Computed values

With r2SCAN+SOC, we obtain for Mg$_3$HfAu$_4$ (P4/mmm) a calculated bandgap energy of 0.00 eV. With HSE06 hybrid DFT, we obtain for aluminum nitride (P-6m2) a calculated bandgap energy of 3.07 eV. Experiment gives AlN (wurtzite, P63mc) a band gap of 6.1 eV (0 K). With PBEsol+DMFT, we obtain for PdNi$_3$ (C2/m) a calculated bandgap energy of 0.00 eV. Calculations on Hf5Se4 (I4/m) with HSE06 hybrid DFT yield a calculated bandgap energy of 0.00 eV. With HSE06 hybrid DFT, we obtain for the (100) surface of K3OBr (P4/mbm) (10.9 Å film) a calculated bandgap energy of 1.56 eV. Calculations on the (100) surface plane of CaNbO$_3$ (Pnma) (film 8.5 angstroms in thickness) with HSE06 hybrid DFT yield a calculated bandgap energy of 0.00 eV. With HSE06 hybrid DFT, we obtain for Ge2BiSb3Te8 (Pm) a calculated bandgap energy of 0.67 eV. Calculations on the (11-20) surface plane of Y$_2$ScN$_3$ (P-3m1) (film 10.0 angstroms in thickness) with HSEsol yield a calculated bandgap energy of 1.52 eV. Calculations on the (010) surface plane of Pt$_2$GeSi$_2$ (P2$_1$/m) (film 7.2 angstroms in thickness) with DFT (PBEsol) yield a calculated bandgap energy of 0.00 eV. Calculations on the (100) surface plane of CaGa$_2$Sn (Pnma) (film 10.7 angstroms in thickness) with HISS yield a calculated bandgap energy of 0.00 eV. Calculations on the (100) surface of Co2AgCu (I4/mmm) (8.9 Å film) with vdW-DF yield a calculated bandgap energy of 0.00 eV. With DFT (PBEsol), we obtain for the (110) surface of Ba2CaSeO6 (Fm-3m) (8.7 Å film) a calculated bandgap energy of 1.82 eV. With r2SCAN meta-GGA, we obtain for the (100) surface plane of YTaGe (P4/nmm) (film 4.0 angstroms in thickness) a calculated bandgap energy of 0.00 eV. Calculations on the (110) surface of TiPt2CuAl2 (P2/m) (7.5 Å film) with HSEsol yield a calculated bandgap energy of 0.00 eV. Calculations on LaLuO$_2$Bi$_2$S$_4$ (Imma) with MN15 yield a calculated bandgap energy of 3.03 eV. With r2SCAN meta-GGA, we obtain for the (001) surface plane of lanthanum orthoantimonate (I4$_1$/a) (film 5.8 angstroms in thickness) a calculated bandgap energy of 3.47 eV. Calculations on the (110) surface plane of TiAu$_2$Al (P4/mmm) (film 8.6 angstroms in thickness) with DFT-LDA yield a calculated bandgap energy of 0.00 eV. Calculations on the (010) surface of Ni7In3 (C2/m) (7.6 Å film) with HSE06 hybrid DFT yield a calculated bandgap energy of 0.00 eV. Calculations on MgLa$_2$Zn$_3$ (P4/mmm) with DFT (PBEsol) yield a calculated bandgap energy of 0.00 eV. Calculations on the (010) surface plane of Au$_3$GaSn (P2$_1$/m) (film 6.3 angstroms in thickness) with HSE12s+SOC yield a calculated bandgap energy of 0.00 eV. With HISS, we obtain for W$_2$S$_3$Te (P2/m) a calculated bandgap energy of 1.33 eV. With HSE06 hybrid DFT, we obtain for Ti$_2$V$_{10}$CrMo$_3$ (Pmmm) a calculated bandgap energy of 0.00 eV. Calculations on the (101) surface plane of AuGaSe$_2$ (I-42m) (film 5.1 angstroms in thickness) with r2SCAN meta-GGA yield a calculated bandgap energy of 2.04 eV. With r2SCAN meta-GGA, we obtain for Al4GaNP4 (Imm2) a calculated bandgap energy of 0.92 eV.